Calculated properties

| formula | case | theory | remark | result |
|---|---|---|---|---|
| a-InGaZnO4 (cooling rate 270 K/ps) | Zn atom (neighbours O at 1.95, 1.97 and 1.98 Å; nearest metal Zn at 2.69 Å; 1.92 Å from the defect) at an O vacancy (charge +1; the missing O was bonded to 2 In and 2 Zn; nearest metals Zn at 1.9 Å, In at 2.2 Å, In at 2.3 Å, Zn at 2.5 Å and Zn at 3.2 Å) | LAK on r²SCAN geometries | not checked against measurements; a learned potential made the glass; the isotropic part lacks core polarization; this form is never the stable one in HSE06 | isotropic ⁶⁷Zn hyperfine coupling 137 MHz; principal ⁶⁷Zn hyperfine value (smallest in size) 129 MHz; principal ⁶⁷Zn hyperfine value (middle in size) 131 MHz; principal ⁶⁷Zn hyperfine value (largest in size) 151 MHz |
| a-SiO2 surface, OH coverage 4.1 nm⁻² | etch step (*O)3Si(OH) + HF(g) → (*O)2SiF(OH) + *OH (HF breaking the Si-O back bond), Si site with initial Si–O bond lengths of 1.60, 1.63, 1.64 and 1.64 Å, cell area 1.45 nm² | ωB97M-V//r²SCAN+rVV10 | r2SCAN+rVV10 missed its lab check on barriers; a higher saddle may lie on the way; one patch of a glass that a learned potential made; one site of one small amorphous model; the surface is metastable, as it has a lower form | activation barrier (from the adsorbed state) 1.35 eV; transition-state energy (relative to the separated reactants) 0.76 eV; reverse barrier 1.87 eV |
| amorphous HfO2 with 6.7 OH per nm² | reaction O-H* + HfCp(OMe)3 → O-Hf(C5H5)(OMe)2* + MeOH (HfCp(OMe)3 = (cyclopentadienyl)trimethoxohafnium), 1.19 nm² cell | ωB97M-V//r²SCAN+rVV10 | not checked against measurements; includes a surface proton's move; one patch of a glass that a learned potential made | reaction energy (from the separated reactants to the adsorbed products) -2.10 eV; reaction energy (from the separated reactants to the separated products) -1.50 eV; desorption energy of the gaseous product 0.59 eV |